compound, space group, functional, remark, magnetic moment per atom [μB per atom]
B₆GdTa₂, #194, r2SCAN meta-GGA, -, 0.0
copper trifluoride (CuF₃), #167, r2SCANh, -, 0.0
Cd2Mn3O8, R-3m, r2SCAN meta-GGA, the magnetic order is undecided, 0.0
AgPbY, #189, r2SCAN meta-GGA, -, 0.0